DFT results

According to HISS, the (010) surface of InGaSe3 in Cc (11.9 Å film) has an ionization energy of 6.8 eV.

According to BLYP, InAlSe<sub>2</sub>(100) in C2/c (12.0 Å film) has an ionization energy of 4.9 eV.